First-principles data

compound, functional, minimum bond length from adsorbed-species hafnium to surface nitrogen [Å], shortest Hf-Hf bond length at the adsorbate/surface interface [Å], minimum bond length from adsorbed-species carbon to surface hafnium [Å], minimum bond length from adsorbed-species nitrogen to surface hafnium [Å], longest Hf-C bond length in the adsorbate [Å], maximum C–C bond distance in the adsorbate [Å]
Hf(MeCp)N adsorbed on Hf/N-terminated HfN(100), rev-vdW-DF2, 2.15, 3.00, 2.87, 1.95, 2.74, 1.50